1. Pt₅GeSb [P4/mmm]: r2SCAN plasma frequency 3.51 eV, RMS Fermi velocity 4.09 ×10⁵ m/s, ρ_0λ product 17.5 ×10⁻¹⁶ Ω m², minimum unscreened plasma frequency 3.13 eV, largest principal value of ω_p 4.17 eV, product of resistivity and electron mean free path along the most favourable axis 12.4 ×10⁻¹⁶ Ω m²
2. MnPd₈Al₂ intermetallic [C2/m]: r2SCAN plasma frequency 4.07 eV, RMS Fermi velocity 4.84 ×10⁵ m/s, ρ_0λ product 16.0 ×10⁻¹⁶ Ω m², minimum unscreened plasma frequency 3.78 eV, largest principal value of ω_p 4.51 eV, product of resistivity and electron mean free path along the most favourable axis 13.9 ×10⁻¹⁶ Ω m²